First-principles data

Task: estimate the r²SCAN+D3(BJ)-ATM result for CsPdBr3 in C2/m.
Answer: atomic volume 36.1 A^3/atom

Task: estimate the r2SCAN meta-GGA result for AuSbAs2 in I-42d.
Answer: mass density 7.179 g/cm^3, nearest-neighbor distance averaged over all atoms 2.564 angstrom, unit-cell parameter a 6.014 angstrom, cell parameter along the c axis 11.99 angstrom and mean Au-site bond distance (CN = 4) 2.525 angstrom

Q: What does r²SCAN+D3(BJ) give for monoclinic CoV<sub>2</sub>S<sub>6</sub> in C2/m (cell parameters taken from MnV<sub>2</sub>S<sub>6</sub>)?
A: The total magnetic moment per atom is 0.11 μ_B/atom.

Q: What does PBEsol+DMFT give for orthorhombic AlCoRhNi in Pmmm?
A: The max. long-lived d moment (PM state) is 1.038 Bohr magnetons, the largest instantaneous d-shell magnetic moment is 1.659 Bohr magnetons and the quasiparticle mass enhancement factor m*/m<sub>b</sub> is 2.295.

Task: estimate the HSEsol result for tetragonal AgCuHgPbTe<sub>4</sub> in I-4 (cell parameters taken from AgCuHgGeTe<sub>4</sub>).
Answer: DOS within ~0.2 eV of E<sub>F</sub> 0.062 states/eV per atom

Task: estimate the r2SCAN meta-GGA result for cubic MgTiNi<sub>4</sub> in F-43m (cell parameters taken from MgHfNi<sub>4</sub>).
Answer: DOS within ~0.2 eV of E<sub>F</sub> 0.734 states/eV per atom, direction-averaged ω<sub>p</sub> 2.619 eV and product of resistivity and electron mean free path, averaged over directions 18.95 10⁻¹⁶ Ω m²

Task: estimate the GGA-PBEsol result for tetragonal Sc<sub>3</sub>RuAg<sub>2</sub> in P4/mmm (cell parameters taken from Sc<sub>3</sub>RuPt<sub>2</sub>).
Answer: ab-plane electron-phonon resistivity at room temperature 13.02 μΩ-cm, ρ<sub>c</sub> (phonon-limited, 300 K) 10.42 μΩ-cm, electron-phonon mass enhancement parameter λ 0.259 and electronic mean free path ℓ at room temperature 8.427 nm

Task: estimate the r2SCAN meta-GGA result for tetragonal ZnIn<sub>2</sub>Se<sub>4</sub> (zinc indium selenide) in P-42m (-1% (001) biaxial strain).
Answer: lowest q = 0 optical phonon frequency ν<sub>opt</sub> (minus sign if imaginary) 55.48 cm-1

Q: What does PET-MAD-S 1.6 (machine-learned potential) give for trigonal KRhTe<sub>2</sub> in P-3m1?
A: The B<sub>0</sub> is 44 GPa.

Q: What does MACE-MPA-0 (machine-learned potential) give for cubic BaLu<sub>2</sub>O<sub>4</sub> in Fd-3m?
A: The ΔH<sub>f</sub> is -3.48 eV per atom.

Q: What does GGA-PBEsol give for AlIn3P2AsSb in P1 (+2% uniaxial strain along [010])?
A: The lowest q = 0 optical phonon frequency ν<sub>opt</sub> (minus sign if imaginary) is 54.87 cm-1.

Q: What does SevenNet-0 (machine-learned potential) give for trigonal HfV<sub>3</sub>Ga<sub>2</sub>N<sub>2</sub> in P3m1?
A: The lowest q = 0 optical phonon frequency ν<sub>opt</sub> (minus sign if imaginary) is 53.76 cm-1.

Q: What does HSE06 hybrid DFT give for rhombohedral Sc<sub>2</sub>SeS in R-3m?
A: The DOS within ~0.2 eV of E<sub>F</sub> is 0.358 states/eV per atom, the average Fermi velocity is 4.680 10⁵ m/s and the energy relative to the R3m phase is 23.89 meV per atom.

Q: What does DFT-LDA give for hexagonal Ti<sub>3</sub>Cd in P6<sub>3</sub>/mmc?
A: The atomic volume is 16.6 A^3/atom.

Q: What does GGA-PBEsol give for tetragonal Y<sub>2</sub>LuGaN in P4/mmm (cell parameters taken from Y<sub>2</sub>ScGaN)?
A: The ρ<sub>0λ</sub> along c is 22.54 10⁻¹⁶ Ω m².

Task: estimate the rev-vdW-DF2 result for monoclinic Hf<sub>2</sub>Se<sub>3</sub>Te in Cm.
Answer: atomic volume 26.6 A^3/atom

Q: What does HSE06 hybrid DFT give for monoclinic Ba<sub>2</sub>CdCaSe<sub>4</sub> in P2/m?
A: The theoretical minimum direct energy gap is 2.287 eV.

Task: estimate the r2SCAN meta-GGA result for tetragonal BaZn<sub>3</sub>Si in I4mm.
Answer: ΔH<sub>f</sub> -0.28 eV per atom

Q: What does r2SCAN meta-GGA give for rhombohedral AlGeS<sub>2</sub> in R-3m?
A: The atomic volume is 19.8 A^3/atom.

Task: estimate the GGA-PBEsol result for Cd4BeS4Se in R3m.
Answer: ΔH<sub>f</sub> -0.62 eV per atom

Q: What does SCAN+rVV10 give for tetragonal In<sub>2</sub>AlNP<sub>2</sub> in I-4m2?
A: The m<sub>e</sub>* is 0.08 m_0.

Task: estimate the HSE06 hybrid DFT result for CsRbS in F-43m.
Answer: theoretical VBM–CBM gap 2.85 eV

Q: What does GGA-PBEsol give for orthorhombic TiGeO<sub>4</sub> in Pmn2<sub>1</sub>?
A: The atomic volume is 9.9 A^3/atom.

Q: What does PET-MAD-S 1.6+D3(BJ) (machine-learned potential) give for CdAt2 in R-3m?
A: The B<sub>0</sub> is 18 GPa.